Q: What does HSE06+D3 give for a 2D sheet of nickel dioxide (parallel-stacked bilayer, O on top of Ni)?
A: The calculated band gap is 2.90 eV.

Q: What does TASK give for NiCoPtIr3 (Pm) (1/1 SL)?
A: The calculated band gap is 0.00 eV.

Q: What does DFT (r2SCAN) give for RuCo3Y2Si2Ge2 (Pmm2) (1/1 SL)?
A: The calculated band gap is 0.00 eV.

Q: What does hybrid DFT (HSE06) give for NbAu4Ag (P4/mmm)?
A: The calculated band gap is 0.00 eV.

Q: What does hybrid DFT (HSE06) give for LiPdAu (Imma) (1 + 1 superlattice)?
A: The calculated band gap is 0.00 eV.

Q: What does hybrid DFT (HSE06) give for TiGeO4 (P-421m) (2/2 SL)?
A: The calculated band gap is 3.29 eV.

Task: estimate the HSEsol result for Co2MoCrTi4 (P4/mmm) (1/1 SL).
Answer: calculated band gap 0.00 eV

Task: estimate the DFT (PBEsol) result for Sc6SiGeS4 (Pmmm) (1 + 1 superlattice).
Answer: calculated band gap 0.00 eV

Q: What does HSEsol give for Cu4YLaLi2P4 (P-3m1) (1/1 SL)?
A: The calculated band gap is 0.00 eV.

Task: estimate the TM result for Ba2AgIrS4 (C2/m) (1 + 1 superlattice).
Answer: calculated band gap 0.00 eV

Task: estimate the PBEsol0 result for Mg2SiGeO6 (C2/m) (1 + 1 superlattice).
Answer: calculated band gap 6.32 eV

Task: estimate the MVS result for MnP-type PdGe (Pnma).
Answer: calculated band gap 0.00 eV